Computed values

compound; symmetry; case; functional; result
ZrSi2O6; C222; -1% uniaxial strain along [010]; HSE06@PBE; calculated smallest direct gap 6.991 eV
orthorhombic SnSeO5; Pnma, orthorhombic; -; r2SCAN meta-GGA; mean electron effective mass 0.31 m_e